## Al4Au3Ca2Mg in C222, #21, Sn_Al (site 3 of 3), 1 in 12
SevenNet-0 (machine-learned potential) results
substitution energy: -0.17 eV